Simulation summary

CHGNet 0.3.0 (machine-learned potential) gives B2 VRu (Pm-3m) (-1.2% uniaxial strain along [111]) a total energy per atom referenced to zero strain of 0.103 meV/atom and an applied uniaxial stress (σ > 0 for tension) of -0.077 GPa.
PET-OMAD-S (machine-learned potential) gives In2AlGaSe4 (P1) (+1.6% biaxial strain in the (010) plane) a total energy per atom referenced to zero strain of 1.862 meV/atom and a mean in-plane normal stress in the tension-positive convention of 0.722 GPa.
LDA predicts that CrSi2 (Fddd) (+2.25% shear strain between [010] and [100]) has a total energy per atom referenced to zero strain of 3.175 meV/atom and a shear stress τ of 3.969 GPa.
HISS+SOC gives Ba3Ag2Sb4 (C2/m, #12) (strained +3% in shear between [001] and [010]) a total energy per atom referenced to zero strain of 1.384 meV/atom and a shear stress τ of 0.441 GPa.
PBEsol gives Ti2CdI4 (C2/m, #12) (under biaxial strain of +1.6% in the (001) plane, other dimensions fixed) a total energy per atom referenced to zero strain of 1.330 meV/atom and a mean in-plane normal stress in the tension-positive convention of 0.646 GPa.
r2SCAN predicts that Mg4NiPtS8 (C2/m, #12) (-0.8% uniaxial strain parallel to [100]) has a total energy per atom referenced to zero strain of 0.321 meV/atom and an applied uniaxial stress (σ > 0 for tension) of -0.632 GPa.
SevenNet-l3i5 (machine-learned potential) gives Eu4Sb2O (I4/mmm, #139) ((001) biaxial strain, ε = +2.4%) a total energy per atom referenced to zero strain of 8.283 meV/atom and a mean in-plane normal stress in the tension-positive convention of 1.848 GPa.
rigid-ion Morse (force field) predicts that Mg2ZnO3 (I4/mmm, #139) ((100) biaxial strain, ε = +0.5%) has a total energy per atom referenced to zero strain of 0.499 meV/atom and a mean in-plane normal stress in the tension-positive convention of 1.719 GPa.
r2SCAN predicts that SnGeSeTe (R3m) (+1% biaxial strain in the (10-10) plane) has a total energy per atom referenced to zero strain of 0.827 meV/atom and a mean in-plane normal stress in the tension-positive convention of 0.496 GPa.
MACE-MPA-0 (machine-learned potential) gives Ti2Co3Al (P4/mmm) (-2.25% biaxial strain in the (001) plane) a total energy per atom referenced to zero strain of 8.135 meV/atom and a mean in-plane normal stress in the tension-positive convention of -4.145 GPa.
MACE-MPA-0 (machine-learned potential) predicts that Ba2AuN (Cmcm, #63) ((001) biaxial strain, ε = +2%) has a total energy per atom referenced to zero strain of 4.580 meV/atom and a mean in-plane normal stress in the tension-positive convention of 1.238 GPa.
LDA predicts that CrFe5Al2 (I4/mmm, #139) (-1.2% uniaxial strain parallel to [001]) has a total energy per atom referenced to zero strain of 0.901 meV/atom and an applied uniaxial stress (σ > 0 for tension) of -2.308 GPa.
r2SCAN predicts that PtS (P4_2/mmc, #131) ((001) biaxial strain, ε = -0.75%) has a total energy per atom referenced to zero strain of 1.177 meV/atom and a mean in-plane normal stress in the tension-positive convention of -1.299 GPa.
SevenNet-0 (machine-learned potential) predicts that ordered Ga0.6Al0.4P0.8Sb0.2 (R3m, #160) ((11-20) biaxial strain, ε = -0.75%) has a total energy per atom referenced to zero strain of 0.896 meV/atom and a mean in-plane normal stress in the tension-positive convention of -0.866 GPa.
revTPSS gives rock-salt YN (under biaxial strain of -1.5% in the (111) plane, other dimensions fixed) a total energy per atom referenced to zero strain of 9.188 meV/atom and a mean in-plane normal stress in the tension-positive convention of -6.567 GPa.
HSE06 predicts that RuCo6Ag3 (P3m1, #156) (+1.2% uniaxial strain parallel to [1-100]) (remark: doubtful) has a total energy per atom referenced to zero strain of 0.577 meV/atom and an applied uniaxial stress (σ > 0 for tension) of 1.308 GPa.
PET-OMat-S (machine-learned potential) gives AuCuIn2Bi4 (P3m1, #156) ((0001) biaxial strain, ε = -1%) a total energy per atom referenced to zero strain of 0.786 meV/atom and a mean in-plane normal stress in the tension-positive convention of -0.427 GPa.
MACE-MPA-0+D3(BJ) (machine-learned potential) gives ordered Sc0.375Ga0.125Al0.5N (Cm, #8) (under biaxial strain of +2% in the (010) plane, other dimensions fixed) a total energy per atom referenced to zero strain of 10.41 meV/atom and a mean in-plane normal stress in the tension-positive convention of 6.755 GPa.
HSE06 gives Ti2CuAl3 (P6_3/mmc, #194) (strained +1.2% in shear between [11-20] and [0001]) (remark: doubtful) a total energy per atom referenced to zero strain of 0.553 meV/atom and a shear stress τ of 0.974 GPa.
PBEsol gives Mo3RuCN (Imm2, #44) (-0.5% uniaxial strain parallel to [100]) a total energy per atom referenced to zero strain of 0.538 meV/atom and an applied uniaxial stress (σ > 0 for tension) of -2.626 GPa.
PET-OMat-S (machine-learned potential) predicts that Cs2NiBrCl5 (I4mm) (+1.2% biaxial strain in the (001) plane) has a total energy per atom referenced to zero strain of 0.467 meV/atom and a mean in-plane normal stress in the tension-positive convention of 0.193 GPa.
MACE-MPA-0 (machine-learned potential) predicts that YPd5Al4 (P4/mmm, #123) (+1.5% [100] uniaxial strain, lateral dimensions fixed) has a total energy per atom referenced to zero strain of 1.581 meV/atom and an applied uniaxial stress (σ > 0 for tension) of 2.119 GPa.
r2SCAN gives ordered In0.75Ga0.25P0.75Sb0.25 (Cm, #8) (+3% uniaxial strain parallel to [010]) a total energy per atom referenced to zero strain of 5.780 meV/atom and an applied uniaxial stress (σ > 0 for tension) of 2.354 GPa.
Stillinger-Weber (force field) gives ordered HgSe0.125Te0.875 (Pmm2, #25) (under biaxial strain of +2.4% in the (001) plane, other dimensions fixed) a total energy per atom referenced to zero strain of 10.70 meV/atom and a mean in-plane normal stress in the tension-positive convention of 2.077 GPa.